Simulation summary

Crystal  Symmetry  System  Functional  Remark  Result
CoSi₂  Fm3̄m  magnesium diffusion by exchange with a vacancy, on the Si sublattice, in a pair with one Si vacancy  r2SCAN meta-GGA  not checked against measurements; the host rearranges differently round the pair and the lone vacancy  binding energy of the solute–vacancy pair (positive values mean binding) 0.41 eV
fourth transition state in the aqueous oxidation of the In-P bond of In(OH)2(H2O)-PH2 (a cluster model of InP) by H2O2 with H3O⁺  -  3 further explicit waters, etchant at 1 mol/L, its parts already together, multistep oxidation; at this point: In-P breaks  ωB97M-V/SMD//B3LYP-D4  -  Wiberg bond index of the In–P bond to the leaving group 0.22; IAO atomic charge at the In centre 1.56 e; partial charge on the leaving phosphorus from intrinsic atomic orbital analysis 0.59 e
cubic In₂O₃  -  indium monovacancy, In site type: 6 × O at mean 2.18 Å, spin polarization 1 μB at q = -2 and 0 μB at q = -3, metastable minimum used for q = -2  r2SCAN meta-GGA  one charge is never the lowest (negative U)  mass-weighted structural difference ΔQ = (Σ m_i ΔR_i²)^½ between charge states -2 and -3 1.17 amu^½ Å; largest single-atom relaxation between charge states -2 and -3 0.06 angstrom
one Mo atom on free-standing single-layer trigonal-prismatic (1H) MoS₂ with one top-face S vacancy, at 6% biaxial tensile strain  -  -  rev-vdW-DF2 on r2SCAN+rVV10 geometries  the same calculation in r2SCAN+rVV10 missed its lab check  binding energy at the most stable site, relative to the free atom (positive = bound) 5.77 eV; saddle-point energy for passing through, measured from the free-atom limit -4.63 eV; energy at the global minimum site vs. adatom on the pristine sheet -3.53 eV; transition-state energy for passing through the sheet, relative to an adatom on the pristine sheet -2.38 eV
the reaction Mo(N(CH3)2)2* → Mo(N(CH3)2)* + N(CH3)2* on Si-terminated tetragonal MoSi2(112)  -  -  harmonic transition-state theory on optB88-vdW//rev-vdW-DF2  the same calculation in rev-vdW-DF2 missed its lab check on barriers; no saddle was found on the path  log10 k_f(200 °C) in s⁻¹ 3.7; log10 k_f(300 °C) in s⁻¹ 5.5; log10 k_f(400 °C) in s⁻¹ 6.7; log10 of the reverse rate constant in s⁻¹ at 300 °C, per site at unit coverages 6.4
a rearranged form of fluorinated monoclinic ZrO2(-111), with F, after adsorbing 3.0 HF per nm²  -  1.33 nm² cell  RPBE//r2SCAN+rVV10  a rebuilt layer, which a real surface needn't reach  vacuum level shift relative to the unmodified surface, referenced to the electrostatic potential deep in the slab -0.06 eV
In-Ga-Zn oxide (amorphous, 4:1:1 metal atomic ratio)  -  Zn atom (bonded to 5 O at 1.97 to 2.28 Å), quenched sample no. 4, free of defects  r2SCAN meta-GGA  such values missed their lab check; a learned potential made the glass  ⁶⁷Zn quadrupole coupling C_Q (eQV_zz/h) -17.9 MHz; EFG asymmetry parameter η 0.80
hydrogenated amorphous silicon carbonitride (a-SiCN:H, 39 at.% H, Si₃₆N₂₂C₂₈H₅₄ cell)  -  reaction Si-CH3 + HCl → Si-Cl + CH4 of one molecule with one Si-CH3 bond, at one typical 1.87 Å bond of the attacked SiC4 unit, leaving-group C attached to 3 H and 1 Si, its other bonds at 111°, 111° and 112° to this one  r2SCAN+rVV10  this method missed its lab check on reaction energies; the glass is a bond-switching model  reaction energy (relative to the gas-phase molecule and pristine glass, by-product in the gas phase, negative if exothermic) -1.32 eV
aqueous Zr–N bond cleavage by H₂O₂ (O–O bond intact) in the Zr(OH)₃-NHZr(OH)₃ cluster model of an oxidized zirconium nitride surface  -  3 additional explicit water molecules, 1 M etchant, pathway in which the metal first binds the incoming group  r2SCAN-D4/SMD//B3LYP-D4  this method missed its lab check; the change with temperature is unreliable; the metal has fewer neighbors than in many solids, so may react far more easily than its film; the metal may hold too few waters; ωB97M-V's barriers on metals are below measured ones; forms with a further bridge, which can be much lower, were left out  log10 of the pseudo-first-order Eyring rate constant per bond in s⁻¹ at 80 °C and 1 mol/L etchant 5.9
Cu  Fm3̄m  Co_Cu at the ESF on the (111) plane  r2SCAN meta-GGA  not checked against measurements  segregation energy at the site closest to the fault plane (negative = bound) 0.005 eV; E_seg at the most stable site near the fault, negative for binding 0.002 eV
amorphous Ga2O3  -  O atom (bonded to 3 Ga; 3.75 Å from the defect) at an O vacancy (charge +2; the missing O was bonded to 2 Ga; nearest metals Ga at 2.4 Å, Ga at 2.7 Å, Ga at 3.0 Å, Ga at 3.3 Å and Ga at 3.5 Å)  r2SCAN meta-GGA  such values missed their lab check; a learned potential made the glass  ¹⁷O C_Q 4.89 MHz; EFG asymmetry parameter η 0.47
initially clean anatase TiO₂(101) after substitution of 3.4 O atoms per nm², each by 2 F  -  1.16 nm² surface cell  HSE06//r2SCAN+rVV10  -  E_HOMO of the slab (vs. vacuum level) -9.89 eV; slab E_C relative to the vacuum level -6.00 eV
gas-phase dipolar dissociation e⁻ + SbH₂(SiH₃) → SbH₂⁻ + SiH₃⁺ + e⁻  -  -  ωB97M-V//ωB97X-D3(BJ)  not checked against measurements  0 K thermochemical limit for the reaction 9.12 eV
GaN, layered hexagonal, buckling suppressed by constraint, cation-site dopants Zn (25%) and Si (25%)  -  cell and ions relaxed to zero stress, single Ga₂₄Zn₁₂Si₁₂N₄₈ SQS cell  DFT-LDA  not checked against measurements  ΔE relative to wurtzite 473.0 meV per formula unit
4H-SiC(0001̄) with bilayer-height steps and H termination away from the reaction site  -  reaction N2(g) → N2* (addition to dangling bonds; one N atom bonds to each site) at two neighbouring atoms of a step's edge (bare Si and bare Si), 2.62 nm² surface cell  HSE06-D3(BJ)//r2SCAN+rVV10  not checked against measurements; a structure isn't fully relaxed; its electronic state is in doubt  adsorption energy before reaction (negative if bound) -0.15 eV; reaction energy from separated reactants to product -0.62 eV
H2 adsorbed on Ru(0001) precovered with 5.9 C2H5 per nm²  -  1.02 nm² cell  r2SCAN+rVV10//rev-vdW-DF2  a rough estimate, and no saddle  energy required to push the molecule through the adsorbed layer, relative to the gas 0.24 eV
Al in place of Hf paired with a vacancy of O at the 180° domain wall on (010) in polar orthorhombic (Pca21) HfO2  -  with the tetragonal pattern reversed and the polar layers in register, which is locally Pbca, charge +1, defect at (0, 0, 0) and (0.25, -0.25, 0.25) of the non-polar parent's cell, 3-fold O site, one defect per 53 Å² of wall  PBEsol on r2SCAN+rVV10 geometries  not checked against measurements; uncorrected for its images' field, which can attract the wall  domain-wall binding energy of the defect (positive = bound) -0.003 eV; abs(ΔE) between the two domains 0.001 eV
a free-standing (100) film of 8 cation layers cut from antipolar orthorhombic (Pbca) HfO2  -  indexed on a 10.0 × 5.2 × 5.0 Å cell, bare  HSE06 on r2SCAN+rVV10 geometries  not checked against measurements; the k-mesh can miss a band edge  ionisation energy I (mean of top and bottom faces) 8.16 eV; electron affinity referenced to the mean vacuum level of the two surfaces 2.78 eV; calculated band gap (counting any surface states) 5.4 eV
Si(100)-(2×1), with one F on each dimer atom  -  etch step (*Si)SiF3 + F(g) → *Si• + SiF4(g) (F• breaking the last Si-Si back bond; once the site has reacted with 2 F2; Ge in place of one of the site's Si neighbours), 1.18 nm² cell  RPBE//r2SCAN+rVV10  r2SCAN+rVV10 missed its lab check on barriers; its electronic state is in doubt; no saddle was found; semilocal DFT tends to lower or remove radicals' barriers  max_(i<j) (E_j − E_i) along the reaction path, including desorption 0.00 eV
gas-phase insertion Pt(CH3)2(cod) + SiF2 → Pt(SiF2CH3)(CH3)(cod)  -  cod: 1,5-cyclooctadiene  transition-state theory with Eckart tunneling on PW6B95-D3(BJ)//ωB97X-D3(BJ)  the same calculation in ωB97M-V missed its lab check on rates; overstated, as the saddle lies below the reactants; may be far slower at low pressure  log₁₀ of the rate coefficient in cm³ molecule⁻¹ s⁻¹ at 100 °C in the high-pressure limit -11.1; log₁₀ of the rate coefficient in cm³ molecule⁻¹ s⁻¹ at 200 °C in the high-pressure limit -12.0; log₁₀ of the rate coefficient in cm³ molecule⁻¹ s⁻¹ at 300 °C in the high-pressure limit -12.6; log₁₀ of the rate coefficient in cm³ molecule⁻¹ s⁻¹ at 400 °C in the high-pressure limit -13.0
GaCl₃ + H₂O dissociation channel of the isolated GaCl₃(OH₂) molecule  -  -  r2SCAN-D4//ωB97X-D3(BJ)  not checked against measurements  BDE at 0 K 0.82 eV
In-Ga-Zn oxide (amorphous, 2:2:1 metal atomic ratio)  -  O atom (bonded to 2 In and 1 Ga; 3.55 Å from the defect) at interstitial H (charge -1; as a hydroxyl; nearest metals Zn at 2.5 Å, In at 2.6 Å, In at 2.6 Å, Zn at 2.9 Å and Ga at 3.0 Å)  LAK on r2SCAN geometries  such values missed their lab check; a learned potential made the glass; metals trap two of the electrons, and in HSE06 such forms are almost never as stable as charge +1; includes a lasting rearrangement of the glass  ¹⁷O C_Q 4.49 MHz
Ti–Ga pair (neutral atoms, isolated)  -  lowest-energy state found, zero impact parameter, as a function of c.m. collision energy  scalar-relativistic CCSD(T)  not checked against measurements  apsis of the collision at 1 eV 1.983 angstrom; apsis of the collision at 3 eV 1.796 angstrom; apsis of the collision at 10 eV 1.535 angstrom; apsis of the collision at 30 eV 1.272 angstrom; apsis of the collision at 100 eV 0.992 angstrom; apsis of the collision at 300 eV 0.743 angstrom
gas-phase reaction SiF(CH3)3 → SiF(CH2)(CH3)2 + H  -  -  RPBE//PBE0-D3(BJ)  not checked against measurements  molar enthalpy of reaction at 298 K 401.2 kJ mol⁻¹
a-SiO₂ slab with 4.1 surface OH per nm²  -  reaction O-H* + IMe → O* and (IMe·H)* (IMe = 1,3-dimethylimidazol-2-ylidene), 1.45 nm² supercell  ωB97M-V//r2SCAN+rVV10 with a CCSD(T) cluster correction  not checked against measurements; one patch of a glass that a learned potential made; the reference surface relaxed to a lower form; the slab has a lower form  reaction energy before product desorption, relative to the separated reactants -2.01 eV
amorphous InGaZnO4  -  Ga atom (bonded to 4 O; 3.86 Å from the defect) at interstitial H (charge -1; as H on metal; nearest metals Zn at 1.6 Å, Zn at 1.7 Å, Zn at 3.0 Å, Ga at 3.1 Å and Zn at 3.2 Å)  r2SCAN meta-GGA  not checked against measurements; a learned potential made the glass; usually not the lowest form at this charge; without the cell's charged background, about 0.2 eV higher per unit of positive charge; with the core hole its sign may differ  initial-state chemical shift of the Ga 1s binding energy from its mean in the defect-free film 0.16 eV; initial-state gallium 1s core-electron binding energy minus that of the same atom without the defect 0.01 eV
gas-phase ion-pair formation e⁻ + TiMe4 → TiMe3⁺ + CH3⁻ + e⁻  -  -  B2GP-PLYP-D3(BJ)//ωB97X-D3(BJ)  not checked against measurements  0 K thermochemical limit for the reaction 9.63 eV
non-crystalline In-Ga oxide of metal composition In:Ga = 1:2  -  H atom (neighbours Ga at 1.55 Å (which has 4 O); nearest O at 2.35 and 2.65 Å) at interstitial H (charge -1; as H on metal; nearest metals Ga at 1.5 Å, Ga at 2.2 Å, Ga at 2.8 Å, Ga at 3.1 Å and Ga at 3.7 Å)  HSE06 on r2SCAN geometries  such values missed their lab check, which had only other elements; a learned potential made the glass; usually not the lowest form at this charge; includes a lasting rearrangement of the glass  ²H quadrupolar coupling constant (C_Q) 0.088 MHz; EFG asymmetry parameter η 0.07
Rh₂₀Al₈₀ as a non-crystalline solid  -  melt-quenched, frozen ions  r2SCAN + Kubo-Greenwood on PBEsol geometries  this method missed its lab check on glasses; a learned potential made the glass  residual resistivity ρ_0 137 μΩ cm
gaseous CHFI  -  name: fluoroiodomethyl radical  ωB97M-V without VV10//ωB97X-D3(BJ)  -  electric dipole moment 1.03 D
disordered RuO2 layer on Ru(0001), with 3.8 OH per nm² (a model of ruthenium's native oxide)  -  reaction MoCl5 → MoCl4* + Cl* at a full inhibitor layer of bis(dimethylamino)dimethylsilane (bound by SiMe2(NMe2)2 + H* → SiC4H12N* + C2H7N; 1.9 per nm²), 1.57 nm² cell, gas at 10 Pa  transition-state theory on r2SCAN+rVV10  not checked against measurements; from a constrained structure, not a true saddle; one patch of a glass that a learned potential made; other bonds change too; the adsorbed precursor is ionized, so this holds only at about one per cell; with estimated vibrations  log₁₀ of the forward reaction rate per surface site (s⁻¹) at 400 °C, back reaction ignored 4.1
gaseous SiMe2(NMe2)  -  name: (dimethylamido)dimethylsilicon  PBE0-D3(BJ)//ωB97X-D3(BJ)  not checked against measurements  IE_v 6.45 eV; ionization energy (adiabatic) 5.48 eV; EA (vertical) 0.07 eV; electron affinity (adiabatic) 0.70 eV; anion VDE 1.47 eV